HSE06 hybrid DFT run on α-aluminium oxide (space group R-3c), Rh on the Al site, charge -1, spin 1/2, about C1 symmetry, nucleus: Al with 6 O at 1.82 to 2.03 Å, 2.76 Å from the atom with the most spin (remark: the isotropic part lacks core polarization) finished: principal ²⁷Al hyperfine coupling of smallest magnitude = -3.09 MHz, intermediate-magnitude principal value of the ²⁷Al hyperfine tensor = -5.16 MHz, ²⁷Al principal hyperfine constant Aii (largest in magnitude) = -5.40 MHz
HSE06 hybrid DFT run on wurtzite aluminum nitride (space group P63mc), C on the N site adjacent to O on the N site, charge -1, spin 1/2, about Cs symmetry, nucleus: Al with 4 N at 1.87 to 1.90 Å, 3.13 Å from the atom with the most spin, mean of 2 alike (remark: this charge is never the stable one; the isotropic part lacks core polarization) finished: principal ²⁷Al hyperfine coupling of smallest magnitude = 27.4 MHz, intermediate-magnitude principal value of the ²⁷Al hyperfine tensor = 27.8 MHz, ²⁷Al principal hyperfine constant Aii (largest in magnitude) = 31.3 MHz